{"compound": "B19 AuCd", "space_group": "Pmma", "method": "TASK", "remark": "not checked against measurements", "product ρλ of resistivity and mean free path (constant mean free path, along a) [×10⁻¹⁶ Ω m²]": 8.88, "product ρλ of resistivity and mean free path (constant mean free path, along b) [×10⁻¹⁶ Ω m²]": 9.45, "product ρλ of resistivity and mean free path (constant mean free path, along c) [×10⁻¹⁶ Ω m²]": 9.58, "product ρλ of resistivity and mean free path (constant mean free path, averaged over directions) [×10⁻¹⁶ Ω m²]": 9.29}
{"compound": "LaNi2Al3", "space_group": "Cmcm", "system": "r2SCAN structure, axes c < b < a", "method": "LAK + Boltzmann transport with a constant relaxation time", "remark": "the same calculation in r2SCAN missed its lab check on Hall coefficients for a constant mean free path; the mean Hall coefficient's sign depends on the scattering that is assumed", "ordinary weak-field Hall coefficient at 295 K (negative if electron-like) (field along a) [×10⁻¹⁰ m³/C]": 5.24, "ordinary weak-field Hall coefficient at 295 K (negative if electron-like) (field along b) [×10⁻¹⁰ m³/C]": 3.42, "ordinary weak-field Hall coefficient at 295 K (negative if electron-like) (field along c) [×10⁻¹⁰ m³/C]": -5.47, "ordinary weak-field Hall coefficient at 295 K (negative if electron-like) (averaged over directions) [×10⁻¹⁰ m³/C]": 1.06}
{"compound": "cubic perovskite BaNbO3", "space_group": "Pm-3m", "system": "r2SCAN structure", "method": "r²SCAN + Boltzmann transport with a constant mean free path", "remark": "this method missed its lab check", "ordinary weak-field Hall coefficient at 295 K (negative if electron-like) [×10⁻¹⁰ m³/C]": -3.23}
{"compound": "aqueous-phase scission of the silicon–oxygen bond in SiF3-OSi(OSiH3)3 (a molecular model for SiO2) by H3PO4", "system": "3 further explicit waters, etchant at 1 mol/L, associative path", "method": "PBE0-D3(BJ)/SMD//B3LYP-D4", "remark": "this method missed its lab check; the change with temperature is unreliable", "log10 of the Eyring rate per bond in s⁻¹ (80 °C, 1 mol/L of etchant)": 3.8, "log10 of the Eyring rate per bond in s⁻¹ (160 °C, 1 mol/L of etchant)": 3.4}
{"compound": "gas-phase MoO2(OH)⁺ production via e⁻ + MoO2(OH)2 → MoO2(OH)⁺ + OH + 2e⁻", "method": "PBE0-D3(BJ)//ωB97X-D3(BJ)", "remark": "not checked against measurements", "thermochemical threshold energy at 0 K [eV]": 13.52}
{"compound": "bare Cu(111)", "system": "Cr atom (in C5CrO5; bonded to 5 C, and to 2 Cu of the surface) of reacted Cr(CO)6 (split into C5CrO5 (on Cu) and CO (on Cu)), coverage 1.14 per nm²", "method": "RPBE ΔSCF on r²SCAN+rVV10 geometries", "remark": "its lab check passed, but had no case like this; its calibration, in a metal, may not carry over; other products may be lower; less sure for a transition metal in a compound", "core-level Cr 2p3/2 binding energy (from the Fermi level, calibrated to one measured line) [eV]": 574.38}
{"compound": "orthorhombic TiSi2", "space_group": "Fddd, No. 70", "system": "unsupported 0.64-nm-thick nanosheet with (001) faces, made, with a the shortest axis and c the longest, 3 atomic layers, with 5.1 Cl atoms/nm² adsorbed in an ordered layer on the top face, 300 K, current along [1-10]", "method": "r²SCAN", "remark": "not checked against measurements", "ballistic conductance per width (Fermi level shifted by -0.2 eV) [G₀/nm]": 3.26, "ballistic conductance per width (Fermi level shifted by -0.1 eV) [G₀/nm]": 4.13, "ballistic conductance per width (Fermi level shifted by +0.1 eV) [G₀/nm]": 5.07, "ballistic conductance per width (Fermi level shifted by +0.2 eV) [G₀/nm]": 5.05}
{"compound": "gaseous MoHCl", "system": "name: chlorohydridomolybdenum", "method": "B2GP-PLYP-D3(BJ)//ωB97X-D3(BJ)", "remark": "not checked against measurements", "vertical ionization energy [eV]": 8.61, "adiabatic ionization energy (the cation is rearranged) [eV]": 8.09, "vertical electron affinity [eV]": 1.01, "adiabatic electron affinity [eV]": 1.74, "anion vertical detachment energy [eV]": 2.50}
{"compound": "H interstitial in amorphous In-Ga-O (In:Ga = 1:5)", "system": "180-atom sample no. 8", "method": "HISS", "remark": "a learned potential made the glass; the activation energy is too high, to judge by measurements", "long-range migration barrier from the deepest site (charge +1) [eV]": 1.26}
{"compound": "Mg3TiNi2", "space_group": "Fd-3m", "system": "r2SCAN structure", "method": "HSE06 + Boltzmann transport with a constant relaxation time", "remark": "the same calculation in r2SCAN missed its lab check on Hall coefficients for a constant mean free path", "ordinary weak-field Hall coefficient at 295 K (negative if electron-like) [×10⁻¹⁰ m³/C]": 4.03}
{"compound": "SiCl2(SH)⁻ formation by electron attachment to gas-phase SiCl3(SH) with loss of a neutral chlorine atom", "method": "r²SCAN-D4//ωB97X-D3(BJ)", "remark": "not checked against measurements", "thermochemical threshold energy at 0 K [eV]": 2.04}
{"compound": "gas-phase reaction Fe(C2Me2)(CO)4 → Fe(C2Me2)(CO)3 + CO", "system": "C2Me2: 2-butyne", "method": "PBE0-D3(BJ)", "remark": "this method missed its lab check", "bond dissociation enthalpy at 298 K [kJ/mol]": 76.5, "reaction entropy at 298 K and 1 bar [J/(mol K)]": 164}
{"compound": "MoO(NH)Cl adsorbed on Mo/N-terminated β-Mo2N(001)", "method": "rev-vdW-DF2", "N-H bond length within the adsorbate [Å]": 1.03, "Mo-O bond length within the adsorbate [Å]": 1.82}
{"compound": "amorphous SiO2 with 4.1 OH per nm²", "system": "reaction O-H* + Ru(chd)(CO)3 → O-Ru(CO)3(chd·H)* (Ru(chd)(CO)3 = tricarbonyl(1,3-cyclohexadiene)ruthenium) at a full inhibitor layer of trimethoxy(propyl)silane (bound by Si(nPr)(OMe)3 + H* → SiC5H13O2* + CH4O; 2.8 per nm²), 1.45 nm² cell, gas at 10 Pa", "method": "transition-state theory on ωB97M-V//r²SCAN+rVV10", "remark": "not checked against measurements; from a constrained structure, not a true saddle; one patch of a glass that a learned potential made; the slab has a lower form; with estimated vibrations", "log10 of the rate constant of the reaction from the adsorbed state in s⁻¹ (250 °C)": -42.3}
{"compound": "gaseous TeCl(NHtBu)", "method": "PBE0-D3(BJ)", "Te-Cl distance (centre to ligand) [Å]": 2.381, "Te-N distance (centre to ligand) [Å]": 1.961, "intrinsic atomic orbital charge on the central Te [e]": 0.59, "Bader charge on the central Te [e]": 0.90}
{"compound": "unimolecular decomposition of SnH3Br(g) to SnH2Br(g) and H(g)", "method": "r²SCAN-D4//ωB97X-D3(BJ)", "remark": "not checked against measurements", "bond dissociation energy at 0 K [eV]": 2.99}
{"compound": "reaction Rh(acac)(cod)* → Rh(CH3C(O)CHC(CH2)O)(cod)* + H* on Rh(111) precovered with 5.1 H per nm²", "system": "1.57 nm² cell, acac: acetylacetonate, cod: 1,5-cyclooctadiene", "method": "harmonic transition-state theory on rev-vdW-DF2", "remark": "this method missed its lab check on clean surfaces' barriers; may be too fast, as any rise to the separated fragments isn't counted", "log10 of the forward rate constant in s⁻¹ (200 °C)": 9.4, "log10 of the forward rate constant in s⁻¹ (300 °C)": 10.0, "log10 of the forward rate constant in s⁻¹ (400 °C)": 10.4}
{"compound": "CH3CH adsorbed at the Ru/Si-terminated (110) face of CsCl-type RuSi", "method": "r²SCAN+rVV10//rev-vdW-DF2", "remark": "the same calculation in rev-vdW-DF2 missed its lab check", "formation energy (against CH4(g) and H2(g)) [eV]": 1.96}
{"compound": "added Pb atom in a-Al2O3", "system": "charge +2, mean over cells", "method": "PBEsol on r²SCAN geometries", "remark": "not checked against measurements; a learned potential made the glass; a lower path may be missing", "barrier to migrate 10 Å from its lowest site [eV]": 4.08}
{"compound": "polar orthorhombic (Pca21) ZrO2 with Ti on 6.25% of the cation sites", "system": "(001) film at +1% biaxial strain, one quasi-random Zr30Ti2O64 cell, uniform polarization reversal with oxygen crossing the cation planes, through Pbcm", "method": "DFT-LDA", "remark": "not checked against measurements", "switching barrier [meV per formula unit]": 120.4, "energy of the reversed state relative to the start, with the dopants left in place [meV per formula unit]": 0.2, "spontaneous polarization (half the charge switched along c) [μC/cm²]": 68.3}
{"compound": "[CoF2(H2O)4]⁺(aq) + F⁻(aq) ⇌ [CoF3(H2O)3](aq) + H2O", "method": "ωB97M-V/C-PCM//B3LYP-D4 with no outer waters", "remark": "the same calculation in ωB97M-V/SMD missed its lab check", "log10 of the binding constant at 25 °C": 18.1}
{"compound": "W (110), bare", "system": "MoCl5 adsorbed on a full inhibitor layer of isopropanol (bound by iPrOH → C3H7O* + ½ H2; 4.0 per nm²), less one molecule per cell,, 1.48 nm² cell, gas at 10 Pa", "method": "transition-state theory on optB88-vdW//r²SCAN+rVV10", "remark": "not checked against measurements; its electronic state is in doubt; with estimated vibrations", "log10 of the equilibrium fractional coverage by the intact molecule, ignoring reactions (400 °C)": 0.0}
{"compound": "hexagonal Ru", "space_group": "P63/mmc, No. 194", "system": "in biaxial tension in (0001), equal strains in the plane, free along its normal", "method": "r²SCAN", "biaxial modulus (at small strain) [GPa]": 696}
{"compound": "cubic V", "space_group": "Im-3m, No. 229", "system": "N_i, under 1 bar of N2, if no compound forms", "method": "PBEsol on rescaled r²SCAN geometries", "remark": "the same calculation in r2SCAN missed its lab check on heats of solution; run without spin, though r2SCAN would give the crystal moments; beyond the dilute limit, so only a formal value", "log10 of the solubility in N atoms per host atom (100 °C)": 39.4, "log10 of the solubility in N atoms per host atom (400 °C)": 20.0, "log10 of the solubility in N atoms per host atom (800 °C)": 11.1}